DFT results

| crystal | symmetry | case | functional | remark | result | experiment |
|---|---|---|---|---|---|---|
| cubic cesium lead fluoride | - | uniaxial strain ∥ [001]: +1.5%, transverse dimensions constant | PBEsol | - | electron effective mass 0.41 mₑ | - |
| InAlO$_{3}$ | P6$_{3}$/mmc, #194 | +2% (10$\bar{1}$0) biaxial strain, out-of-plane dimension fixed | LDA | - | E(ε) − E(0) 11.45 meV/atom; average in-plane stress (σ$_{xx}$ + σ$_{yy}$)/2 (tensile > 0) 8.717 GPa | - |
| CoNi3Si8 | Imma | - | SevenNet-l3i5 (machine-learned potential) | - | ΔE relative to the P4/mmm configuration 2.467 meV/atom | - |
| iron carbide (Fe$_{3}$C) | Pnma, #62 | (001) in-plane biaxial strain of -0.8% | revPBE | - | net magnetic moment μ 1.37 μB per atom | unstrained Fe3C (cementite, Pnma): saturation moment per atom = 1.2 μB (291 K, average per Fe atom at 18 C) |
| ZrWHfC3 | P3m1 | - | PET-OMAD-S (machine-learned potential) | without LO-TO splitting | maximum zone-center phonon frequency (no LO-TO splitting) 678 cm^-1 | - |
| Sr$_{2}$ZrTiO$_{6}$ | Pmm2, #25 | - | PBEsol | - | relative energy vs. the P4/mmm polymorph -0.20 meV/atom | - |
| Au$_{2}$In$_{3}$Sb | R3m, #160 | (0001) in-plane biaxial strain of -1.5% | PET-OMAD-S (machine-learned potential) | - | E(ε) − E(0) 2.135 meV/atom; average in-plane stress (σ$_{xx}$ + σ$_{yy}$)/2 (tensile > 0) -0.996 GPa | - |
| bcc antimony | - | - | LDA | - | density of states N(E) averaged over approximately E$_{F}$ ± 0.2 eV 0.598 states/eV per atom; average Fermi velocity 14.58 10⁵ m/s | - |
| K$_{2}$AuMnCl$_{6}$ | P$\bar{3}$m1, #164 | - | PBE | - | density of states N(E) averaged over approximately E$_{F}$ ± 0.2 eV 0.466 states/eV per atom; spin polarization near E$_{F}$ 73.97 %; max. atomic spin moment m$_{s}$ 3.905 μB | - |
| HfMoS$_{4}$ | P$\bar{6}$m2, #187 | (0001) in-plane biaxial strain of -1% | PBE+D3(BJ) | doubtful | density of states N(E) averaged over approximately E$_{F}$ ± 0.2 eV 0.130 states/eV per atom | - |
| orthorhombic MgGeN2 | Pna21 | - | optB88-vdW | - | V/N 12.1 Å³ per atom | - |
| NiAs-type platinum monobismuthide | - | at 3 GPa | PBEsol | - | a 4.327 Å; length of lattice vector c 5.456 Å; theoretical density 15.17 g/cm3; avg. NN distance r$_{NN}$ 2.787 Å; shortest Bi–neighbor distance in the first coordination shell 2.846 Å; longest Bi–neighbour distance in the first coordination sphere 2.846 Å | PtBi (NiAs type, P63/mmc) at ambient pressure: a = 4.315, c = 5.49 Å (powder, 298 K, X-ray diffraction) |
| NbAg | Pmma, #51 | - | rSCAN | doubtful: it includes the strain energy of another functional's geometry | formation enthalpy 0.29 eV per atom | - |
| ordered Ge$_{0.9}$Si$_{0.1}$ | R3m, #160 | (0001) in-plane biaxial strain of +2.4% | LDA | - | E(ε) − E(0) 12.60 meV/atom; average in-plane stress (σ$_{xx}$ + σ$_{yy}$)/2 (tensile > 0) 3.703 GPa | - |
| MnP-type platinum silicide | - | -3.6% (001) biaxial strain, out-of-plane dimension fixed | PBEsol | - | calculated electronic band gap 0.00 eV | unstrained PtSi (B31, Pnma): band gap = 0 eV (a metal, no gap) |
| ZrVC$_{2}$ | P4/mmm, #123 | (001) in-plane biaxial strain of +3% | PBE | - | N(E$_{F}$) 0.519 states/eV per atom; average Fermi velocity 3.778 10⁵ m/s; E(ε) − E(0) 30.70 meV/atom; average in-plane stress (σ$_{xx}$ + σ$_{yy}$)/2 (tensile > 0) 13.99 GPa | - |